DFT results

PBE predicts that TiTaO4 [P21/c] has an energy of formation of -2.85 eV per atom.
LDA gives Vac_{Co} (q = 0) in full-Heusler Co₂MnGa (supercell of 32 atoms) a density of states within about 0.4 eV of the Fermi level of 0.869 states/eV per atom, a spin polarisation near the Fermi level of 53.70 %, a net spin moment of the cell of 30.37 μB and a largest spin moment on one atom of 2.644 μB.
r2SCAN+rVV10 gives a slab cut parallel to the (112̄0) plane of Y₂C (diyttrium carbide) (roughly 7 angstroms thick) a theoretical band gap of 0.00 eV.
LDA predicts that the TiNiSi₂(100) surface [Pmn2₁, orthorhombic] (film thickness 7.6 Å) has a surface energy of 1.78 J/m².
PBE predicts that Pb_{Na} in NaMnO₂ (sodium manganese dioxide) [P2/c, monoclinic] (1 of 8 replaced) (remark: doubtful: the moment doesn't fit the electron count, so bands are partly filled on this k-mesh) has a net spin moment of the cell of 0.556 μB and a largest spin moment on one atom of 3.374 μB.
PBEsol gives the RhNiAs(100) surface [P4/nmm, tetragonal] (film thickness 12.4 Å) a density of states within about 0.2 eV of the Fermi level of 0.446 states/eV per atom.
optB86b-vdW gives a two-dimensional crystal of W₂MoS₃Se₃ [Cm, monoclinic] (2-layer slab) (remark: doubtful) an electron affinity of 4.32 eV.
PBE predicts that the HfZrC₂(112̄0) surface [R3̄m, rhombohedral] (film thickness 9.9 Å) has a mean distance to the nearest neighbour of 2.227 Å, a distance between the film's outermost nuclei of 8.078 Å and a shortest distance between two atoms of 2.169 Å.